Within r²SCAN+U, NiRhAsO6 (space group P-31c) is found to have a B0 of 163 GPa.